{"compound": "m-HfO2", "system": "substitutional silicon on the hafnium site next to substitutional calcium on the hafnium site, charge -1, spin 1/2, about C1 symmetry, nucleus: Hf with 7 O at 2.02 to 2.33 Å, 3.54 Å from the atom with the most spin", "method": "PBEsol on HSE06 geometries", "remark": "this charge is never the stable one", "integrated spin magnetization in the atom's Voronoi volume [electrons]": 0.001}
{"compound": "4H-SiC", "space_group": "P63mc", "system": "Ti on Si's site next to interstitial N, 4H polytype, charge 0, spin 1/2, on the quasi-cubic site of Si, about Cs symmetry, nucleus: C with 1 N at 1.34 Å, 2 Si at 1.85 Å and 1 Ti at 2.05 Å, 1.34 Å from the atom with the most spin", "method": "r²SCAN on HSE06 geometries", "integrated spin magnetization in the atom's Voronoi volume [electrons]": 0.138}